First-principles data

At the r2SCAN+U+rVV10 level, the (103) surface of HgNi2O4 [I41/amd] (remark: may be polar) shows a surface energy of 1.15 J/m2.
According to r2SCAN, Ti$_{2}$TaC$_{2}$ [C2/c, #15] has a shear modulus of 137 GPa and a Young's modulus of 335 GPa.
At the r2SCAN level, Ti$_{4}$GeSb$_{2}$ [I4/mcm, #140] (remark: the magnetic order is undecided) shows a largest atomic moment of 0.40 μB, a magnetisation of 0.00 T, a size of the spin polarisation at Fermi level of 0.00 % and a lead of parallel spins over the best other order of -4 meV per magnetic atom.
According to r2SCAN, Ta2CrB2 [P4/mbm] has an energy of formation of -0.73 eV/atom.